Simulation summary

| formula | symmetry | theory | volume [Å³ per atom] |
|---|---|---|---|
| ZrPdS4 | P2/m | LDA | 18.7 |